formula, space group, expt., functional, formation enthalpy [eV per atom]
CaNiAs2, Cmcm, -, r²SCAN, -0.76
monoclinic Br8 Ca2 Mn1 Sr1, P2/m, -, r2SCAN+U+rVV10, -2.03
hexagonal Nb10 O19 Si1 Sr1, P6₃, -, r²SCAN, -2.77
monoclinic Al4 Au2 Pd3, C2/m, -, r²SCAN, -0.63
tetragonal Fe1 Ga2 Rh4 Y1, P4/mmm, -, r²SCAN, -0.69
orthorhombic Ag3 Pd5, Fmmm, -, r²SCAN, -0.05
tetragonal Fe4 Hf5 Mo1, P4/mmm, -, r²SCAN, -0.08
cubic Ga1 Rh1 Ru1 Sc1, F4̄3m, -, r²SCAN, -0.76
tetragonal Sb1 Se1 Sn2, P4mm, -, r2SCAN+rVV10, -0.21
tetragonal Cr1 Pd1 Rh6, P4/mmm, -, r²SCAN, -0.05
cubic Co4 Ni1 S8, F4̄3m, -, r²SCAN, -0.45
monoclinic C3 In3 Nb2 Ti4, C2/c, -, r²SCAN, -0.71
tetragonal Cu5 Mg1 Zn4, P4/mmm, -, r²SCAN, -0.10
orthorhombic Br4 Mn3 O4 Sb2, Cmce, -, r2SCAN+U+rVV10, -1.47
tetragonal La2 Mg1 Rh4 Sb3, P4̄m2, -, r²SCAN, -0.92
UMn2Ge2, I4/mmm, -, r²SCAN, -0.41
monoclinic Ag3 Au6 In1, P2₁/m, -, r²SCAN, -0.09
tetragonal Ag4 Ca1, I4/m, -, r²SCAN, -0.15
orthorhombic As1 Ca1 Mg1 Sb1 Sr1, Cmc2₁, -, r2SCAN+rVV10, -1.16
hexagonal Hf4 Zr3, P6₃/m, -, r²SCAN, 0.01
tetragonal Br4 Cu1 Rb2, P4/mmm, -, r2SCAN+U+rVV10, -1.32
orthorhombic Ga1 Hf2 Ir5, Pbam, -, r²SCAN, -0.90
rhombohedral Au2 La2 Ni15, R3̄m, -, r²SCAN, -0.11
orthorhombic lanthanum tungsten nitride, Amm2, -, r²SCAN, -1.21
monoclinic B36 C1 Ca2 Si9, Cm, -, r²SCAN, -0.18
tetragonal La1 Sn1 Te1, I4/mmm, -, r2SCAN+rVV10, -1.26
CdGaICl4, C2/m, -, r2SCAN+rVV10, -1.19
gamma-lithium orthophosphate, -, Li3PO4 (phase not stated): formation enthalpy -2095.8 kJ/mol (298.15 K), r²SCAN, -2.58
Ca3Ag(CO3)4, C2, -, r²SCAN, -2.01
La2Rh4BiAs3, P-4m2, -, r²SCAN, -0.89
tetragonal Ge2 Ir2 U1, P4/nmm, -, r²SCAN, -0.65
trigonal F9 Mg2 Rb3 Sn1, P3̄m1, -, r²SCAN, -3.20